Computed values

glassy InGaZnO4, O atom (bonded to 2 In and 2 Ga; 3.84 Å from the defect) at interstitial H (charge +1; as a hydroxyl; nearest metals Ga at 2.3 Å, Zn at 2.6 Å, In at 2.8 Å, In at 2.9 Å and In at 3.0 Å) by r²SCAN (remark: such values missed their lab check; a learned potential made the glass; includes a lasting rearrangement of the glass) => nuclear quadrupole coupling constant C_Q of ¹⁷O -3.20 MHz, asymmetry ηQ of the quadrupole coupling tensor 0.70